First-principles data

With r2SCAN, we obtain for Sr2PdAuAl4 [Amm2] an avg. Bader charge (Sr) of 1.34 e, an avg. Bader charge (Pd) of -3.07 e, an avg. Bader charge (Au) of -3.27 e and an avg. Bader charge (Al) of 0.91 e.